| crystal | system | theory | remark | result |
|---|---|---|---|---|
| methylated amorphous SiO<sub>2</sub> with 2.8 Si-CH<sub>3</sub>/nm² and 1.4 OH/nm² (model of SiOCH) | reaction O-[C5H13O2Si]* + MoO2Cl2 → O-MoO2Cl* + [C5H13O2Si]Cl at a full inhibitor layer of trimethoxy(propyl)silane (bound by Si(nPr)(OMe)3 + H* → SiC5H13O2* + CH4O; 0.7 per nm²), 1.45 nm² surface unit cell | r²SCAN+rVV10 | not checked against measurements; one patch of a glass that a learned potential made; the slab may have a lower form | E<sub>TS</sub> relative to the separated reactants 0.78 eV; surface reaction barrier starting from the adsorbed state 1.36 eV; ΔE<sub>r</sub> for forming the adsorbed products from the non-interacting reactants -0.10 eV; energy of the separated products relative to the separated reactants 0.64 eV |
| pristine Ru(0001) | reaction Ru(tmm)(CO)3 → Ru(tmm)(CO)3* (between the inhibitors; Ru(tmm)(CO)3 = tricarbonyl(trimethylenemethane)ruthenium) at a full inhibitor layer of ethanol (bound by EtOH → C2H5O* + ½ H2; 5.7 per nm²), less one molecule per cell,, 1.57 nm² surface unit cell | rev-vdW-DF2//r²SCAN+rVV10 | not checked against measurements; the inhibitors move aside, over an unknown barrier; the top may be a constrained point on the way into the layer | E<sub>TS</sub> relative to the separated reactants 0.35 eV; surface reaction barrier starting from the adsorbed state 0.68 eV |